r²SCAN gives BaSrSH2 in C2/m a speed of sound (shear waves, polycrystal) of 2.571 km/s and a Debye temperature from elastic constants of 296.4 K. EAM (force field) gives orthorhombic Ag4CuPd5 in Amm2, orthorhombic a speed of sound (shear waves, polycrystal) of 1.904 km/s and a Debye temperature from elastic constants of 257.5 K. PET-OMat-S (machine-learned potential) gives rhombohedral Nb3V3IrAu in R3, rhombohedral a speed of sound (shear waves, polycrystal) of 2.670 km/s and a Debye temperature from elastic constants of 354.3 K. PET-MAD-S 1.6 (machine-learned potential) predicts that MgGaAlSe2TeS in P1 has a speed of sound (shear waves, polycrystal) of 2.291 km/s and a Debye temperature from elastic constants of 254.7 K. PET-OMAD-S (machine-learned potential) predicts that monoclinic Ta3Ir2PdGaAlIn in Pm, monoclinic has a speed of sound (shear waves, polycrystal) of 2.443 km/s and a Debye temperature from elastic constants of 323.8 K. GGA-PBEsol gives Li2MgZrS4 in P2/m a speed of sound (shear waves, polycrystal) of 3.466 km/s and a Debye temperature from elastic constants of 441.6 K. SevenNet-0 (machine-learned potential) predicts that Fe3Ir3Co8 in Cmmm has a speed of sound (shear waves, polycrystal) of 1.891 km/s and a Debye temperature from elastic constants of 282.1 K. GGA-PBEsol gives monoclinic Ba2Ge2As3P in C2, monoclinic a speed of sound (shear waves, polycrystal) of 1.923 km/s and a Debye temperature from elastic constants of 213.2 K. PET-OMAD-S (machine-learned potential) gives tetragonal Hf4CuAg3Ge8 in I-42m, tetragonal a speed of sound (shear waves, polycrystal) of 2.383 km/s and a Debye temperature from elastic constants of 308.1 K. MACE-MPA-0+D3(BJ) (machine-learned potential) predicts that monoclinic Ba2SrIn2As2P2 in Cm, monoclinic has a speed of sound (shear waves, polycrystal) of 2.050 km/s and a Debye temperature from elastic constants of 222.4 K. GGA-PBEsol gives ZrNbNO3 in P21 a speed of sound (shear waves, polycrystal) of 4.118 km/s and a Debye temperature from elastic constants of 612.5 K. MACE-MPA-0 (machine-learned potential) gives Cu3Pt2Ag4 in Fmm2 a speed of sound (shear waves, polycrystal) of 1.747 km/s and a Debye temperature from elastic constants of 234.4 K. PET-OMAD-S+D3(BJ) (machine-learned potential) gives K5RbBr6 in Cm a speed of sound (shear waves, polycrystal) of 1.546 km/s and a Debye temperature from elastic constants of 159.5 K. PET-OMat-S (machine-learned potential) predicts that monoclinic BaCaCu8P4 in C2/m, monoclinic has a speed of sound (shear waves, polycrystal) of 2.196 km/s and a Debye temperature from elastic constants of 287.2 K. MACE-MPA-0 (machine-learned potential) predicts that LaSc3As4Te4 in Pm has a speed of sound (shear waves, polycrystal) of 2.320 km/s and a Debye temperature from elastic constants of 264.8 K. r²SCAN predicts that orthorhombic TaV2Ni6Zn3 in Cmmm, orthorhombic has a speed of sound (shear waves, polycrystal) of 3.009 km/s and a Debye temperature from elastic constants of 437.4 K. MACE-MPA-0 (machine-learned potential) predicts that monoclinic Rb2SrZn2Se2S2 in Cm, monoclinic has a speed of sound (shear waves, polycrystal) of 1.823 km/s and a Debye temperature from elastic constants of 196.4 K. r²SCAN predicts that monoclinic HfZn3Al2Ga in C2/m, monoclinic has a speed of sound (shear waves, polycrystal) of 2.854 km/s and a Debye temperature from elastic constants of 361.3 K. MACE-MPA-0 (machine-learned potential) gives tetragonal Ta8V8Fe5Co3 in P422, tetragonal a speed of sound (shear waves, polycrystal) of 2.213 km/s and a Debye temperature from elastic constants of 306.7 K. PET-OMAD-S (machine-learned potential) predicts that monoclinic La5YBi2Te4 in C2, monoclinic has a speed of sound (shear waves, polycrystal) of 1.387 km/s and a Debye temperature from elastic constants of 146.1 K. HSE gives orthorhombic SrPdP in Amm2, orthorhombic a speed of sound (shear waves, polycrystal) of 2.518 km/s and a Debye temperature from elastic constants of 298.9 K. MACE-MPA-0 (machine-learned potential) gives monoclinic Ti8Co3Ni in C2/m, monoclinic a speed of sound (shear waves, polycrystal) of 2.863 km/s and a Debye temperature from elastic constants of 393.5 K. SevenNet-0 (machine-learned potential) gives La3NdS4F4 in I4mm a speed of sound (shear waves, polycrystal) of 2.572 km/s and a Debye temperature from elastic constants of 321.3 K. PET-OMat-S+D3(BJ) (machine-learned potential) predicts that Mg4Zn4TeSe7 in Pm has a speed of sound (shear waves, polycrystal) of 2.092 km/s and a Debye temperature from elastic constants of 239.3 K.